Simulation summary

Q: What does HSE06 give for orthorhombic LaFeCuAl5 (Imm2)?
A: The Debye temperature from elastic wave velocities is 460.3 K.

Q: What does LDA give for orthorhombic Pb2SnS3 (Immm) (initially of Imm2 symmetry)?
A: The Debye temperature from elastic wave velocities is 260.5 K.

Q: What does r2SCAN give for 3R-CaGe2 (R-3m)?
A: The Debye temperature from elastic wave velocities is 369.9 K.

Task: estimate the PBEsol result for cubic TiV2Mn (Fm-3m) (keeping the TiV2Mo lattice).
Answer: Debye temperature from elastic wave velocities 309.9 K

Q: What does PBEsol give for rhombohedral Lu6TeO12 (R-3)?
A: The Debye temperature from elastic wave velocities is 405.6 K.

Task: estimate the PBEsol result for Sc5Bi (Cmmm).
Answer: Debye temperature from elastic wave velocities 278.5 K

Q: What does r2SCAN give for monoclinic IrCu11 (C2/m)?
A: The Debye temperature from elastic wave velocities is 346.4 K.

Task: estimate the PBEsol result for tetragonal Ta2CrZn (P4/mmm).
Answer: Debye temperature from elastic wave velocities 307.7 K

Q: What does PBEsol give for Ca2Ir2Al7Cd (P2/m)?
A: The Debye temperature from elastic wave velocities is 345.5 K.

Q: What does LDA give for Sc2TeS (P4/mmm)?
A: The Debye temperature from elastic wave velocities is 348.9 K.

Q: What does MACE-MPA-0 (machine-learned potential) give for orthorhombic Al5NPAs3 (Imm2)?
A: The Debye temperature from elastic wave velocities is 385.7 K.

Q: What does r2SCAN give for rhombohedral Sc2InSbO6 (R3)?
A: The Debye temperature from elastic wave velocities is 471.3 K.